DFT results

VPd6Tl [P4/mmm]; DFT-r2SCAN; magnetic moment 0.00 μB/atom
filled skutterudite EuOs4Sb12; r²SCAN+rVV10; states at Fermi level with spin-orbit coupling 0.81 per eV per atom
MoPt3Si4 [Pnma]; DFT-r2SCAN; mean interband ε2 from 800 to 2500 nm 19
Ba2BiPaS6 [C2/m]; r²SCAN+rVV10; formation energy -1.78 eV/atom
Y6Mg5Sn [Cmmm], tin-119 Mössbauer spectra; DFT-r2SCAN; isomer shift against CaSnO3 or SnO2 (Sn) 1.81 mm/s; quadrupole splitting (Sn) -0.01 mm/s; field gradient Vzz (Sn) 0.085 ×10²¹ V/m²; field gradient's asymmetry (Sn) 0.38
CuGe2SiAs4 [Fmm2]; DFT-r2SCAN; unscreened plasma energy of free electrons 3.60 eV; least unscreened plasma energy over polarisations 2.27 eV; lowest plasmon 17.11 eV; sunlight absorbed by an opaque piece 59 %; daylight through a 10 nm film 32 %; width of hyperbolic range 0.39 eV
Zr2Pt2In [P42/mnm]; DFT-r2SCAN; states at Fermi level with spin-orbit coupling 0.54 per eV per atom
Ni5Zn2Ga [I4/mmm]; DFT-r2SCAN; formation energy -0.24 eV/atom
Sc8Ru2Zn [Imm2]; DFT-r2SCAN; states at the Fermi level 0.87 per eV per atom
CsMnTe2 [C2/m]; DFT-HSE06; calculated band gap 0.34 eV
RbPaGeO5 [C2/c]; DFT-r2SCAN; energy above hull 17 meV/atom; cohesive energy 5.92 eV/atom; density 5.77 g/cm³; formation energy with spin-orbit coupling -2.785 eV/atom
Cs2Pd4U6S17 [P4/mnc]; DFT-r2SCAN; mean Bader charge (Cs) 0.84 e; mean Bader charge (Pd) 0.26 e; mean Bader charge (U) 2.12 e; mean Bader charge (S) -0.91 e